{"compound": "InSe", "system": "sheet, two layers, turned 180°, Se over In", "method": "HSE06 hybrid DFT", "electron affinity (EA) [eV]": 4.3}
{"compound": "ZrS2", "system": "sheet, two layers, turned 180°, S over a deeper S", "method": "DFT-LDA", "remark": "doubtful", "electron affinity (EA) [eV]": 5.6}